First-principles data

hafnium(IV) carbide (HfC) (Fm-3m), on the lattice of NbC by PET-OMat-S (machine-learned potential) => v_L (polycrystal) 6.774 km/s, transverse elastic wave velocity in the polycrystal 3.986 km/s, Debye temperature derived from elastic moduli 584.0 K [measured: unstrained HfC (Fm-3m): Debye temperature 553 K (from elastic constants, per gram-atom basis, average or preferred value)]
cubic strontium hafnium oxide (Pm-3m), at 4.5 GPa by MACE-MPA-0 (machine-learned potential) => v_L (polycrystal) 6.529 km/s, transverse elastic wave velocity in the polycrystal 3.715 km/s, Debye temperature derived from elastic moduli 512.2 K [measured: SrHfO3 (orthorhombic perovskite, Pnma) at ambient pressure: longitudinal speed of sound 6118 m/s (ceramic, 298 K, 91% dense, ultrasonic pulse-echo), transverse speed of sound 3531 m/s, or 3.531 km/s (ceramic, 298 K, 91% dense, ultrasonic pulse-echo), Debye temperature 490 K (ceramic, from elastic constants, 91% dense, ultrasonic pulse-echo)]
zirconium (Zr) (Fm-3m) by DFT-PBEsol => v_L (polycrystal) 4.547 km/s, transverse elastic wave velocity in the polycrystal 2.219 km/s, Debye temperature derived from elastic moduli 263.8 K [measured: Zr (P63/mmc): transverse speed of sound 2.22 km/s; Zr (hexagonal, P63/mmc): longitudinal speed of sound 4650 m/s, or 4.65 km/s (298 K); Zr (α (hcp), P63/mmc): Debye temperature 291 K]
AgPO3 (Fd-3m) by PET-MAD-S 1.6+D3(BJ) (machine-learned potential) => v_L (polycrystal) 7.470 km/s, transverse elastic wave velocity in the polycrystal 3.947 km/s, Debye temperature derived from elastic moduli 618.0 K